1. VK2S2O7 (space group P21212): DFT (r2SCAN) net magnetic moment 0.2 μB per atom
2. NbFeSn2O6 (space group Pmm2): WC largest spin moment on one atom 3.798 μB